First-principles data

We ran r2SCAN on the Mo1 Ni2 Ti3(1 1 0) surface (P4/mmm, tetragonal) (6.6 Å film) and found that its vacuum work function is 4.4 eV.
We ran PBEsol on the (110) surface of V2MnRu3 (P4/mmm) (8.5 Å film) (remark: not the ground state) and found that its surface energy is 2.7 J/m^2.
We ran PBEsol+SOC on Cl4 Pa1 (I4$_{1}$/amd, tetragonal) (remark: doubtful) and found that its highest spin moment of any atom is 0.493 Bohr magnetons and its largest absolute orbital contribution to an atom's magnetic moment is 1.053 Bohr magnetons.
We ran optPBE-vdW on a sodium-for-zirconium substitution in Al4 C5 Zr2 (R$\bar{3}$m, rhombohedral) (1 in 6) (remark: doubtful: it includes the strain energy of another functional's geometry) and found that its substitutional energy is 5.9 eV.
When the Al3 Pt1(1 1 0) surface (Pnma, orthorhombic) (7.6 Å film) is calculated with r²SCAN+rVV10, the density of states within about 0.2 eV of the Fermi energy is 0.356 states/eV per atom.
When Pd2Cu7Al3 (Imm2) is calculated with PBEsol, the volume per atom is 13 Å3/atom.
When the Ba2 S3 Sr1(10$\bar{1}$0) surface (P$\bar{3}$m1, trigonal) (7.6 Å film) is calculated with HLE17, the valence band maximum below the vacuum level is 5.8 eV.
We ran r2SCAN on a cadmium-for-hafnium substitution in Co1 Hf1 Si1 (Pnma, orthorhombic) (1 in 8) and found that its substitutional energy is 2.9 eV.
We ran PBEsol on the Ni1 Ru1 Si2 Sr1(1 0 0) surface (I$\bar{4}$m2, tetragonal) (4.0 Å film) and found that its surface energy is 1.6 J/m^2.
We ran r²SCAN+rVV10 on Te substituting for I in SbSI (C2/m) (1 in 12) and found that its total magnetization of the cell is 1 Bohr magnetons and its highest spin moment of any atom is 0.493 Bohr magnetons.
When a (1 1 0) slab of VO$_{2}$(R) (12.8 Å film) is calculated with HSE06, the highest spin moment of any atom is 1.178 Bohr magnetons.
We ran r²SCAN+D3(BJ)-ATM on a neutral selenium-on-tellurium antisite (site 1 of 3) in a sheet of Ga5 In1 Se3 Te3 (36-atom cell, from the pure elements) and found that its E$_{form}$ is -0.5 eV.